With r²SCAN+rVV10, we obtain for rhombohedral Ca1 Cr2 F12 (space group R-3, No. 148) a V/N of 12.9 Å³ per atom. With r2SCAN, we obtain for the (20-1) surface of monoclinic N2 Sc1 Ti2 (space group C2/m, No. 12) a surface energy γ of 2.13 J m-2. With r²SCAN+rVV10, we obtain for Hf2Se (space group P4/nmm) a V/N of 20.5 Å³ per atom. With HSE06, we obtain for monoclinic Ga1 In3 N4 (space group Cm, No. 8) a calculated E_g^dir of 1.06 eV, a calculated SOC-corrected band gap of 1.06 eV, a ρ of 6.79 g/cm^3 and an energy above the convex hull of competing phases of 102 meV per atom. Calculations on Mn2Fe3Al3 (space group Immm) with r2SCAN yield a bulk modulus K of 118 GPa. Calculations on tetragonal Ca1 Cd2 Te4 Zn1 (space group I-4, No. 82) with r²SCAN+rVV10 yield an elastic shear modulus of 9 GPa and an E-modulus of 26 GPa. With HSE06, we obtain for monoclinic Ga1 In7 O12 (space group C2/c, No. 15) a calculated E_g^dir of 2.72 eV, a calculated SOC-corrected band gap of 2.69 eV, a ρ of 7.01 g/cm^3 and an energy above the convex hull of competing phases of 22 meV per atom. With r2SCAN, we obtain for cubic Cd1 Mg3 Se4 (space group P-43m, No. 215) a ρ of 3.87 g/cm^3, an energy above the convex hull of competing phases of 5 meV per atom and a cohesive energy per atom of 3.33 eV per atom. Calculations on orthorhombic Co1 Sc1 Sn1 (space group Pnma, No. 62) with r2SCAN yield a formation energy of the most stable exchange antisite pair of 2.25 eV. Calculations on orthorhombic As1 Be1 Cs1 O4 (space group Pna21, No. 33) with r2SCAN yield a bulk modulus K of 56 GPa. With r2SCAN, we obtain for rhombohedral Mo15 Se19 (space group R-3c, No. 167) an elastic shear modulus of 17 GPa and an E-modulus of 45 GPa. Calculations on YRu2B2 (space group Fddd) with r2SCAN yield a heat of formation of -0.62 eV per atom. With r²SCAN, from the Fermi surface, we obtain for CrAl3 (space group I4/mmm) an average Drude plasma frequency of 4.36 eV. Calculations on carbon substituting for oxygen (C_O) in β-vanadia (space group P21/m, No. 11) with r²SCAN+rVV10, against HSE06's band edges yield a defect PL peak position of 0.83 eV and a classical capture barrier of 0.14 eV. With r²SCAN+rVV10, we obtain for the (001) surface of HfSiP (space group P4/nmm) a work function φ of 5.25 eV. Calculations on hexagonal B1 Gd3 O9 W1 (space group P63, No. 173) with r2SCAN yield a V/N of 12.2 Å³ per atom.